BaMn2V2O8 (R-3, rhombohedral) | r²SCAN+U | calculated minimum direct energy gap 2.51 eV
MoNi3P2 (Pmc21, orthorhombic) | r²SCAN | Vzz at the Mo nucleus -6.01 ×10²¹ V/m² | asymmetry parameter of the electric field gradient at Mo 0.07 | magnitude of the Mo quadrupole coupling constant 3.20 MHz | highest zero-field quadrupole resonance frequency of the Mo nuclei 0.959 MHz
Ti12NbSn3 (Pmmm, orthorhombic) | r²SCAN | E_form -0.2 eV atom⁻¹
Ni2Pd13 (P-1, triclinic) | r²SCAN | fractional change in magnetic moment per fractional change in volume 0.15 | bulk modulus (K) 180 GPa
Sc4Hf3NbN8 (R-3m, rhombohedral) | r²SCAN | Vzz at the Hf nucleus -2.25 ×10²¹ V/m² | asymmetry parameter of the electric field gradient at Hf 0.67 | magnitude of the Hf quadrupole coupling constant 183 MHz | highest zero-field quadrupole resonance frequency of the Hf nuclei 37.3 MHz | Vzz at the Nb nucleus -0.81 ×10²¹ V/m² | asymmetry parameter of the electric field gradient at Nb 0.00
Ca2ScPd2 (P4/mbm) | r²SCAN | calculated band gap 0.0 eV
Gd2Co2Al (Immm) | r²SCAN | Im ε_inter at ħω = 3 eV 12 | Im ε_inter at ħω = 5 eV 6.2
NaCdF3 (R3c, rhombohedral) | r²SCAN shifted to the HSE06 gap | absorption threshold for vertical transitions at α = 1 μm⁻¹ 6.50 eV | calculated E_onset − Eg 0.91 eV | absorption threshold for vertical transitions at α = 10 μm⁻¹ 6.94 eV | direct absorption coefficient at 589 nm 0.00 per μm | theoretical maximum power conversion efficiency of a 0.5 μm thick solar cell from direct absorption 0.0 %
ZrCu4Zn (F-43m, cubic) | r²SCAN (remark: metallic, and in good metals electrons carry most of the heat) | electronic thermal conductivity κe at 300 K estimated using the Wiedemann-Franz law 16 W/m·K | ratio of bulk modulus to shear modulus 2.28 | longitudinal wave velocity 5.30 km s⁻¹ | S-wave velocity VS 2.79 km s⁻¹ | average acoustic velocity 3.12 km s⁻¹ | characteristic Debye temperature Θ 389 K | theoretical minimum κL 1.1 W/m·K
MgNiSiO4 olivine | r²SCAN+U | slope of Eg versus pressure 11.0 meV/GPa | calculated slope of Eg versus the natural logarithm of volume -1.61 eV | calculated dE_g^dir/d ln V -1.99 eV | fractional change in magnetic moment per fractional change in volume 0.04 | bulk modulus (K) 147 GPa
CsRhNp2S4 (Cmcm, orthorhombic) | r²SCAN | dNN(Rh–S) 2.31 angstrom | dNN(Np–S) 2.74 angstrom | dNN(Cs–S) 3.35 angstrom
quadruple perovskite YbCu3Mn4O12 | r²SCAN+U | m(Yb) -0.76 μ_B | m(Cu) -0.64 μ_B | m(Mn) 2.82 μ_B | m(O) -0.10 μ_B
beta-Sm(BH4)3 | HSE (remark: 4f levels left out) | calculated minimum direct energy gap 5.82 eV
Ni4Pt4Cu (I4/mmm, tetragonal) | r²SCAN | D(EF) with spin-orbit interaction 1.04 per eV per atom | E_coh (SOC) 4.80 eV atom⁻¹
Y6In5Ga (Cmmm, orthorhombic) | r²SCAN | Vzz at the Ga nucleus 0.43 ×10²¹ V/m² | asymmetry parameter of the electric field gradient at Ga 0.02 | magnitude of the Ga quadrupole coupling constant 1.76 MHz | highest zero-field quadrupole resonance frequency of the Ga nuclei 0.880 MHz
NaCuIn2S4 (I-4, tetragonal) | r²SCAN shifted to the HSE06 gap | RI at 589 nm (polarization ⊥ c) 2.71 | refractive index nc at 589 nm 2.55
C34H32Cl4CuN6O2 (P-1, triclinic) | r²SCAN+rVV10 | net magnetization 0.014 T
Ba2PdSn2 (C2/m, monoclinic) | r²SCAN | Sn 5p electron count per atom (filled states) 3.4 | EF-referenced center of mass of the occupied Sn 5p partial DOS -1.75 eV
Cu2RhO2(SeO4) (C2/c, monoclinic) | r²SCAN+U | O 2p electron count per atom (filled states) 4.8 | EF-referenced center of mass of the occupied O 2p partial DOS -4.57 eV
Ir4Zn5 (I4/mmm) | r²SCAN | E_form -0.2 eV atom⁻¹
SrAlO(BO3) (Pccn, orthorhombic) | r²SCAN | band gap Eg neglecting spin-orbit coupling (r2SCAN) 5.37 eV
Cs3NaTc2O8 (C2/m, monoclinic) | r²SCAN | net magnetization 0.0 μB per atom
Sr2HgO2At2 (C2/m) | r²SCAN+rVV10 | E_form -1.9 eV atom⁻¹
Ca8In (I4/mmm, tetragonal) | r²SCAN | calculated band gap 0.0 eV